At the r²SCAN level, neodymium manganese aluminum sulfide (Nd3MnAlS7) [P6_3] shows an Al–S nearest-neighbor distance of 2.22 Å, a Mn–S nearest-neighbor distance of 2.53 Å and a Nd–S nearest-neighbor distance of 2.84 Å. At the r2SCAN + spin-orbit coupling level, conduction electrons in strontium calcium telluride (SrCa2Te3) [Immm] shows a largest ratio of power factor to scattering time at room temperature of 10 ×10¹⁰ W/(m K² s), a largest ratio of power factor to scattering time at 600 K of 27 ×10¹⁰ W/(m K² s) and a largest ratio of power factor to scattering time at 900 K of 48 ×10¹⁰ W/(m K² s). According to r²SCAN, Y2Cu(SO4)2(TeO3)2 [P-1] has a root-mean-square displacement of tellurium atoms along a at 298 K of 0.072 Å, a root-mean-square displacement of tellurium atoms along b at 298 K of 0.083 Å, an rms displacement of Te along c at 298 K of 0.080 Å, a root-mean-square displacement of sulfur atoms along a at 298 K of 0.085 Å, a root-mean-square displacement of sulfur atoms along b at 298 K of 0.079 Å and an rms displacement of S along c at 298 K of 0.080 Å. According to r2SCAN + spin-orbit coupling, electrons in Sr4BiNTe [I4mm] (remark: The undoped crystal's own electrons and holes change the coefficient by 10 μV/K or more up to 10¹⁸ per cm³ at 900 K, and the second set's often at heavier doping and lower temperature too. Those values hang on the gap, and on giving electrons and holes the same relaxation time. r2SCAN usually makes a gap too narrow. HSE06 gives these bands a gap of 0.94 eV) has a largest ratio of power factor to scattering time at room temperature of 2.8 ×10¹⁰ W/(m K² s), a largest ratio of power factor to scattering time at 600 K of 7.6 ×10¹⁰ W/(m K² s) and a largest ratio of power factor to scattering time at 900 K of 14 ×10¹⁰ W/(m K² s). According to r2SCAN+rVV10 and HSE06, C12H16F6N2O4V2 [P-1] has a position of the strongest infrared absorption band of 2975 cm⁻¹, an infrared intensity I_IR of the strongest IR-active phonon of 8854 km/mol, an infrared intensity sum of 23024 km/mol and a maximum polar-mode LO frequency ω_LO of 3505 cm⁻¹. According to r2SCAN+U, MnSiO3 [Pbcn] has a formation energy relative to the convex hull of 6 meV atom⁻¹ and a density ρ of 3.73 g/cm^3. Experiment gives MnSiO3 (rhodonite, P-1) a density of 3.727 g/cm³. According to r2SCAN + spin-orbit coupling, intermetallic YbGa2 [P6_3/mmc] (remark: The undoped crystal's own electrons and holes change the coefficient by 10 μV/K or more up to 10²¹ per cm³ at 300 K, up to 10²¹ at 600 K and up to 10²¹ at 900 K, and the second set's often at heavier doping and lower temperature too. Those values, of which some even have their sign reversed, hang on the overlap, and on giving electrons and holes the same relaxation time. r2SCAN can close a real gap) has a σ_aa/τ at zero doping and T = 300 K of 100 ×10¹⁸ per Ω m s, a σ_aa/τ at zero doping and T = 600 K of 170 ×10¹⁸ per Ω m s, a σ_aa/τ at zero doping and T = 900 K of 230 ×10¹⁸ per Ω m s, a conductivity-to-relaxation-time ratio (undoped, c direction, 300 K) of 30 ×10¹⁸ per Ω m s, a conductivity-to-relaxation-time ratio (undoped, c direction, 600 K) of 43 ×10¹⁸ per Ω m s and a conductivity-to-relaxation-time ratio (undoped, c direction, 900 K) of 57 ×10¹⁸ per Ω m s. At the r2SCAN+rVV10 level, Rb2SiAs2 [Ibam] (at 300 K) shows a median speed of the phonons responsible for heat conduction along the hardest heat-flow direction of 1.2 km/s and a median relaxation time τ of the heat carriers in the most thermally resistive direction of 6.2 ps. According to r²SCAN, CuGeAsS [R3m] (at 600 K) has a κ_L along a in a single 100 nm grain of 4.0 W m⁻¹ K⁻¹, a lattice thermal conductivity along the b axis within a single 100 nm grain of 4.0 W m⁻¹ K⁻¹ and a κ_L along c in a single 100 nm grain of 2.8 W m⁻¹ K⁻¹. At the r²SCAN level, potassium lead oxide (K6Pb2O5) [P-1] (at 300 K) shows a 50% quantile of the κ_L-weighted phonon frequency distribution for a 100 nm grain size of 31 cm⁻¹ and a 90% quantile of the κ_L-weighted phonon frequency distribution for a 100 nm grain size of 136 cm⁻¹. According to r²SCAN, stannite-type GaZn2CuS4 (remark: signs depend on the cell's orientation) has a second-order non-linear optical coefficient d14 of -8.07 pm/V. According to r²SCAN, intermetallic YCuAl [P-62m] (remark: without LO-TO splitting) has a highest Γ-point phonon frequency of 284 cm⁻¹.